DFT results

We ran rSCAN on AgAu2VSe4 in P-42m (remark: doubtful: the cell and its end members may not have kept one structure) and found that its ΔH_mix relative to Au3VSe4 (P-43m) and Ag3VSe4 (P-43m) is -0.029 meV/atom.